First-principles data

- KBa₂NbS₄F₂ (P-1): r2SCAN+rVV10 ρ_calc 3.51 g cm⁻³, cohesive energy 5.00 eV atom⁻¹
- ScRh4Be6 (P-6m2): r²SCAN heat of formation -0.39 eV atom⁻¹